DFT results

At the DFT-PBEsol level, tetragonal RuPdSi2 in P4/mmm shows a resistivity times mean free path, ρλ (mean over directions) of 11.02 10⁻¹⁶ Ω m², a resistivity times mean free path, ρλ (in the basal plane) of 11.24 10⁻¹⁶ Ω m², a resistivity times mean free path, ρλ (along c) of 10.60 10⁻¹⁶ Ω m², a Poisson's ratio (Hill average) of 0.378, a longitudinal speed of sound in a polycrystal of 5.932 km/s and a transverse speed of sound in a polycrystal of 2.626 km/s. According to DFT-HSE06, tetragonal NbO2 in P4_2/mnm (at the lattice parameters of TiO2) has a calculated band gap of 0.00 eV. Experimentally, unstrained NbO2 (I41/a) has a band gap of 0.88 eV.